Calculated properties

With HSE06+SOC, we obtain for cubic ReTeS (F$\bar{4}$3m) a undoped Seebeck coefficient with scattering by density of states (300 K) of 422 μV/K, a undoped Seebeck coefficient with scattering by density of states (600 K) of 337 μV/K and a undoped Seebeck coefficient with scattering by density of states (900 K) of 274 μV/K.
Calculations on tetragonal ZnAg$_2$SiTe$_4$ (I$\bar{4}$) with r2SCAN+SOC (remark: The undoped crystal's own electrons and holes change the coefficient by 10 μV/K or more up to 10¹⁸ per cm³ at 900 K, and the second set's often at heavier doping and lower temperature too. Those values hang on the gap, and on giving electrons and holes the same relaxation time. r2SCAN usually makes a gap too narrow. HSE06 gives these bands a gap of 1.38 eV) yield a undoped Seebeck coefficient with scattering by density of states (600 K) of -690 μV/K and a undoped Seebeck coefficient with scattering by density of states (900 K) of -415 μV/K.
With HSE06+SOC, we obtain for rhombohedral ordered In$_{0.5}$Al$_{0.5}$Sb (R3m) a undoped Seebeck coefficient with scattering by density of states (600 K) of -542 μV/K and a undoped Seebeck coefficient with scattering by density of states (900 K) of -302 μV/K.
Calculations on triclinic WCaON$_2$ (P1) with HSE06+SOC yield a undoped Seebeck coefficient with scattering by density of states (900 K) of -425 μV/K.
Calculations on tetragonal CdMgGe$_2$As$_4$ (I$\bar{4}$) with r2SCAN+SOC (remark: The undoped crystal's own electrons and holes change the coefficient by 10 μV/K or more up to 10¹⁸ per cm³ at 900 K, and the second set's often at heavier doping and lower temperature too. Those values hang on the gap, and on giving electrons and holes the same relaxation time. r2SCAN usually makes a gap too narrow. HSE06 gives these bands a gap of 1.10 eV) yield a undoped Seebeck coefficient with scattering by density of states (600 K) of -618 μV/K and a undoped Seebeck coefficient with scattering by density of states (900 K) of -403 μV/K.
Calculations on rhombohedral SnZnAs$_2$ (R3m) with r2SCAN+SOC (remark: The undoped crystal's own electrons and holes change the coefficient by 10 μV/K or more up to 10¹⁹ per cm³ at 300 K, up to 10²⁰ at 600 K and up to 10²⁰ at 900 K, and the second set's often at heavier doping and lower temperature too. Those values, of which some even have their sign reversed, hang on the gap, and on giving electrons and holes the same relaxation time. r2SCAN usually makes a gap too narrow. HSE06 gives these bands a gap of 0.04 eV) yield a undoped Seebeck coefficient with scattering by density of states (300 K) of -24 μV/K, a undoped Seebeck coefficient with scattering by density of states (600 K) of -79 μV/K and a undoped Seebeck coefficient with scattering by density of states (900 K) of -86 μV/K.
Calculations on rhombohedral ordered GeTe$_{0.5}$Se$_{0.5}$ (R3m) with r2SCAN+SOC (remark: The undoped crystal's own electrons and holes change the coefficient by 10 μV/K or more up to 10¹⁸ per cm³ at 300 K, up to 10¹⁹ at 600 K and up to 10²⁰ at 900 K, and the second set's often at heavier doping and lower temperature too. Those values, of which some even have their sign reversed, hang on the gap, and on giving electrons and holes the same relaxation time. r2SCAN usually makes a gap too narrow. HSE06 gives these bands a gap of 0.30 eV) yield a undoped Seebeck coefficient with scattering by density of states (300 K) of -42 μV/K, a undoped Seebeck coefficient with scattering by density of states (600 K) of 2 μV/K and a undoped Seebeck coefficient with scattering by density of states (900 K) of -1 μV/K.
Calculations on cubic GaVRu$_2$ (Fm$\bar{3}$m) with HSE06+SOC yield a undoped Seebeck coefficient with scattering by density of states (300 K) of 54 μV/K, a undoped Seebeck coefficient with scattering by density of states (600 K) of 37 μV/K and a undoped Seebeck coefficient with scattering by density of states (900 K) of 41 μV/K.
With HSE06+SOC, we obtain for BaSr2Sb2 (P-3m1) a undoped Seebeck coefficient with scattering by density of states (900 K) of -295 μV/K.
Calculations on monoclinic BiRbSiS$_4$ (P2$_1$/c) with r2SCAN+SOC yield a undoped Seebeck coefficient with scattering by density of states (900 K) of -889 μV/K.
Calculations on orthorhombic Ag$_2$CaGeSe$_4$ (I222) with HSE06+SOC yield a undoped Seebeck coefficient with scattering by density of states (300 K) of -546 μV/K, a undoped Seebeck coefficient with scattering by density of states (600 K) of -164 μV/K and a undoped Seebeck coefficient with scattering by density of states (900 K) of -29 μV/K.
With r2SCAN+SOC, we obtain for hexagonal NbNaS$_2$ (P6$_3$/mmc) (remark: The undoped crystal's own electrons and holes change the coefficient by 10 μV/K or more up to 10¹⁹ per cm³ at 900 K, and the second set's often at heavier doping and lower temperature too. Those values hang on the gap, and on giving electrons and holes the same relaxation time. r2SCAN usually makes a gap too narrow. HSE06 gives these bands a gap of 1.12 eV) a undoped Seebeck coefficient with scattering by density of states (600 K) of 512 μV/K and a undoped Seebeck coefficient with scattering by density of states (900 K) of 328 μV/K.